| Compound | Space group | Case | Theory | Remark | Result |
|---|---|---|---|---|---|
| conversion of the ring species cyclo[CH2CH2CH2CH2CH2CH2CHCH]* to cyclo[CH2CH2CH2CHCH2CH2CHCH]* with release of H* onto Pt(111) | - | - | RPBE//rev-vdW-DF2 | - | activation barrier from the adsorbed reactant 1.60 eV; energy of the transition state relative to the gas-phase reactant 1.19 eV |
| monoclinic hafnium oxide | - | scandium–yttrium defect pair (Sc_Hf–Y_Hf), in the q = 0 charge state | r2SCAN meta-GGA | such values missed their lab check, which had only other elements | initial-state Hf 4f binding-energy shift from the perfect crystal (one atom 3.9 Å from the defect's centre) -0.09 eV; initial-state Hf 4f binding-energy shift from the perfect crystal (one atom 4.4 Å from the defect's centre) -0.14 eV |
| HZO | Pc | gallium–titanium defect pair (Ga_Hf–Ti_Hf), polar orthorhombic phase, Hf and Zr in alternate (001) planes, charge 0, spin 1/2, about C1 symmetry, nucleus: Zr with 7 O at 2.03 to 2.29 Å, 3.53 Å from the atom with the most spin | PBEsol on HSE06 geometries | hardly checked against measurements for such a metal; a lower, rearranged state exists; the isotropic part is numerically unsure by about 3 MHz; the isotropic part lacks core polarization | isotropic ⁹¹Zr hyperfine coupling a 4.67 MHz |
| Nb atom inserted into amorphous Ta50N32O18 | - | starting positions at the largest voids, after relaxation, mean over sites | r2SCAN meta-GGA | a learned potential made the glass | Bader charge of Nb (at rest) 1.48 e; Bader volume of Nb (at rest) 14.0 Å³; magnetic moment of Nb (at rest) 0 μB; distance from Nb to its nearest atom (at rest) 2.03 Å |
| low quartz SiO2(0001) with 9.7 F per square nanometre | - | etch step (*O)2SiF2 + Cl(g) → (*O)SiClF2 + *O• (Cl• breaking the Si-O back bond, from the Si side), lateral cell area of 1.44 nm² | HSE06-D3(BJ)//r²SCAN+rVV10 with a CCSD(T) cluster correction | this method missed its lab check on barriers; semilocal DFT tends to lower or remove radicals' barriers; without the halogen atom's spin-orbit coupling | transition-state energy (relative to the separated reactants) 1.90 eV |
| cassiterite (tin dioxide) | - | palladium incorporated on the tin sublattice, spin magnetic moments of 0 and 1 μB in charge states 0 and -1, respectively | DD-r²SCAN | such values missed their lab check | emission width at 0 K (hole capture at charge -1) 0.58 eV |
| ferroelectric Pca2_1 Hf0.5Zr0.5O2(001) film sandwiched between O-terminated IrO2(100) electrodes under short-circuit conditions | - | 8 cation planes thick, ordered alloy, rutile IrO2 strained to fit the film, abrupt single-domain model, polarization counted from cubic fluorite, with 1/2 O removed and 1/2 F added for each outermost cation at its top interface, polarized toward the top interface, at the interface that the polarization points away from | r²SCAN+rVV10 | not checked against measurements; an electrode reconstructed; the film became distorted at an interface; the film reconstructed here | distance from the film's outermost cations to the electrode's first plane 1.73 Å; buckling of the electrode's first plane 0.40 Å; Bader charge of the nearer half of the electrode -0.72 e/nm²; mean Bader charge of the film's outermost O -1.08 e; greatest height of the film's O beyond its outermost cations 1.51 Å |
| mixed-dimer (2×4) reconstruction of clean GaP(001) | - | reaction Ga(C2H5)3(g) → Ga(C2H5)2* + C2H5* (dissociative adsorption; Ga(C2H5)2 goes to the P atom and C2H5 to the Ga atom) at the two atoms of one dimer (bare Ga and bare P), 2.36 nm² slab cell | transition-state theory on HSE06-D3(BJ)//r²SCAN+rVV10 | r2SCAN+rVV10 missed its lab check on barriers | log10 of the rate constant of crossing the barrier in s⁻¹ (from the adsorbed state, 400 °C) 10.0; log10 of the rate constant of crossing the barrier in s⁻¹ (from the adsorbed state, 550 °C) 10.6; log10 of the rate constant of crossing the barrier in s⁻¹ (from the adsorbed state, 700 °C) 11.0 |